Compound	Space group	System	Theory	Remark	Surface energy γ [J/m^2]	observed
Ba(SCN)2	C2/c	(31-1) surface	r2SCAN	-	0.2	-
MgZn3O4	Pm-3m	(110) surface	r2SCAN	-	1.4	-
NaSrBr3	R-3	(01-15) surface	r2SCAN+rVV10	-	0.3	-
half-Heusler YNiBi (310)	F-43m	spin-unpolarized	PBEsol	may be polar	1.4	-
palmierite-type Ba3V2O8 (11-20)	-	-	r2SCAN+rVV10	-	0.8	-
Co2Sn	Cmcm	(001) surface	r2SCAN	-	0.8	-
Hf3SiO8	I-42m	(001) surface	r2SCAN	-	1.4	-
Al5C3N (0001)	P6_3mc	-	r2SCAN	may be polar	1.3	-
Ta2V3C4 (001)	C2/m	-	r2SCAN	-	2.5	-
CoNi (01-15)	R-3m	-	r2SCAN	-	2.5	-
Mn8Ge (010)	Fmmm	-	r2SCAN	-	1.5	-
MgMoO4 (111)	P-1	-	r2SCAN	-	0.8	-
Nb2B3	Cmcm	(010) surface	r2SCAN	-	3.1	-
fluoro-tremolite Ca2Mg5Si8O22F2 (100)	-	-	r2SCAN	-	1.1	-
cotunnite-type CaH2 (102)	Pnma	-	r2SCAN	-	0.6	-
LiAl(PO4)(OH)	P-1	(010) slab	r2SCAN	-	0.8	-
Ta5GaB2 (211)	I4/mcm	-	r2SCAN	-	3.0	-
Bi8Se3 (0001)	R-3m	-	r2SCAN+rVV10	-	0.3	-
Tl8S3I2 (11-1)	C2/m	-	r2SCAN+rVV10	-	0.3	-
Ca3ZnO (100)	Pm-3m	-	r2SCAN	-	0.6	-
Mn3Fe3Ga2 (010)	Pmmm	-	r2SCAN	-	1.9	-
Ca2PF (001)	Pmmn	-	r2SCAN	-	0.7	-
Pb2ZrTiO6 (001)	I4mm	-	r2SCAN	-	0.8	-
MgAl2O4 spinel	Fd-3m	(110) surface	r2SCAN	-	2.1	MgAl2O4 (spinel, Fd-3m): mean surface energy = 1.8 J/m² (surface enthalpy, average over faces, derived indirectly, oxide melt solution calorimetry)